Formula  Symmetry  Case  Functional  (0/−) charge transition level above the VBM [eV]  (0/−) charge transition level below the CBM [eV]  (−/2−) charge transition level above the VBM [eV]  (−/2−) charge transition level below the CBM [eV]
cubic Bi₄Au₃La₃  I-43d, #220  Au_La  r2SCAN+rVV10 with HSE06 band edges  0.14  0.64  0.20  0.57